Computed values

| Crystal | Symmetry | Method | Mean density of states in a window of roughly ±0.2 eV centred on EF [states/eV per atom] |
|---|---|---|---|
| Sc-Pt-Ag compound Sc4Pt2Ag | No. 166 | EV93 | 0.816 |